[r²SCAN+rVV10] adsorbate-free Ru (0001) facet, surface Ru atom (bonded to 9 Ru, and to C and Cr of the adsorbate; level with the adsorbate-free surface's top heavy atom) beside reacted Cr(CO)6 (split into C4CrO4 (on Ru) and 2 × CO (on Ru)), surface concentration Γ = 0.99 nm⁻² (remark: other products may be lower): shortest bond length Ru-Ru = 2.59 Å, longest bond length Ru-Ru = 2.72 Å, bond length Ru-C (to the adsorbate) = 2.23 Å, bond length Ru-Cr (to the adsorbate) = 2.38 Å